Cs4SnS4 in P-43m, +3.6% (001) biaxial strain, out-of-plane dimension fixed
functional: PBEsol
remark: without LO-TO splitting
highest optical phonon frequency at Γ: 313 cm-1